Formula, Symmetry, System, Theory, Lowest optical phonon at the zone centre (negative if imaginary) [cm⁻¹]
orthorhombic GeSi2, Imma, at 4.5 GPa, Tersoff (force field), 159.5